Computed values

- pristine tungsten (100) surface, one impact of a neutral 25 eV He atom, incident along the normal, on a line that passes 0.70 Å from W at the top and 1.57 Å from W 1.5 Å below the top, slab at 0 K: r²SCAN molecular dynamics (remark: one trajectory, not a mean) deepest penetration of the helium projectile beneath the uppermost slab atom (negative if it stays above that atom) -0.43 Å, projectile–W distance of closest approach 1.09 Å, peak recoil kinetic energy of any single W atom in the slab 0.84 eV